Calculated properties

compound  symmetry  system  method  result  experimental value
hexagonal zinc telluride (ZnTe)  P63mc  pressure: 1 GPa  RS-DDH  calculated bandgap energy 2.20 eV  ZnTe (zincblende, F-43m) at ambient pressure: band gap 2.3 eV
trigonal lithium hexafluoroplumbate (Li2PbF6)  P-31m  -  mBEEF  me* 0.96 m_e  -